Computed values

Q: What does MACE-MPA-0 (machine-learned potential) give for TaSiC₂ (P3m1)?
A: The bulk elastic modulus is 191 GPa.

Task: estimate the PET-OMat-S (machine-learned potential) result for Sc2CuGa8 (P4/mmm).
Answer: bulk elastic modulus 72 GPa

Task: estimate the PET-MAD-S 1.6 (machine-learned potential) result for BaHg₂Si₂Se₇ (Pc).
Answer: bulk elastic modulus 12 GPa

Q: What does LDA give for bct Sn (I4/mmm) (starting from the Immm structure)?
A: The bulk elastic modulus is 56 GPa.
As measured, it has a bulk modulus of 56.65 GPa (body-centered tetragonal, high-pressure phase, extrapolated to zero pressure, diamond anvil XRD).